DFT results

crystal & symmetry & case & method & result & experimental value \\
\hline
HfTi2As & P42/n & (110) surface, slab: large & DFT-r2SCAN & adsorption energy of F by r2SCAN -2.802 eV & - \\
orthorhombic lead monoxide & - & - & HSE06+D3 & calculated band gap 2.9 eV & band gap = 2.8 eV (massicot (β), approximate value) \\